DFT results

r2SCAN+rVV10 predicts that a Cl atom (bonded to 2 Y of the surface) of reacted SiMe3Cl (split into C3H9Si (on O) and Cl (on Y)) on fluorinated bixbyite Y2O3(111) surface (3.1 bridging F/nm²) (coverage 0.52 per nm²) (remark: other products may be lower) has a min. Cl-Y bond length (to surface) of 2.71 Å, a longest Cl–Y(surf) bond length of 2.90 Å and a vertical position with respect to the top non-H surface atom prior to adsorption of 0.8 Å.